{"formula": "α-cristobalite SiO2(101) with a single-silanol density of 4.9 nm⁻²", "case": "band of the Si-O stretch of OH bonded to Si (mixed with the bend of OH bonded to Si; motion of the slab's own bonds; the lower in wavenumber of 2 such; 2 modes per cell) at the reacting site before the step O-MoCl4* + H2O → O-MoCl3(OH)* + HCl (earlier: MoCl5 binds at O-H and loses Cl as HCl), simulation cell of 1.6 nm²", "xc": "rev-vdW-DF2", "remark": "such values missed their lab check in r2SCAN+rVV10", "harmonic wavenumber (intensity-weighted mean) [cm-1]": 879}
{"formula": "diamond cubic Si", "sg": "Fd-3m", "case": "C on a lattice site adjacent to Zn on a lattice site (C_Si–Zn_Si), charge 0, C3v symmetry, local vibrational mode: the highest of 2, 2-fold degenerate", "xc": "r2SCAN", "remark": "a nearby empty level may soften the modes too much; another spin is lower in r2SCAN", "harmonic wavenumber [cm-1]": 649, "harmonic wavenumber (64-site cell, one k-point) [cm-1]": 652, "harmonic wavenumber (¹³C in place of ¹²C at the defect's C) [cm-1]": 629}
{"formula": "β-Si3N4(0001) surface terminated with 6.0 NH2 and 6.0 NH per nm²", "case": "band of the bend of NH bonded to two Si (the lower in wavenumber of 2 such; one mode per cell) at the reacting site before the step N-H* + SiMe3Cl → N-SiMe2Cl* + CH4, simulation cell of 1.5 nm²", "xc": "HSE06-D3(BJ)", "remark": "such values missed their lab check in r2SCAN+rVV10; less sure, as it couples to atoms that were held", "harmonic wavenumber [cm-1]": 784}